Calculated properties

Task: estimate the rev-vdW-DF2 result for free-standing 2H-WSe2 monolayer with O at the Se site (remark: a lower bound, as the guest's own compounds aren't counted; not checked against measurements).
Answer: E^f(q = 0) at the W-rich limit, O chemical potential set by gaseous O2 -2.58 eV and E^f(q = 0) at the Se-rich limit, O chemical potential set by gaseous O2 -1.84 eV

Q: What does RPBE ΔSCF on r2SCAN+rVV10 geometries give for an O atom (in C9H24NO3Si, which has no bond to the surface; bonded to C and Si; one of 3 alike) of reacted (3-aminopropyl)triethoxysilane (turned into C9H24NO3Si (with H from the slab, with no bond to the surface)) on Ru(0001)-(1×1)-H with H in all fcc hollows (coverage 0.63 per nm²) (remark: its lab check passed, but had no case like this; other products may be lower; the hole is probably overscreened in this small cell)?
A: The O 1s binding energy (referenced to the Fermi level, calibrated to one measured line) is 533.43 eV.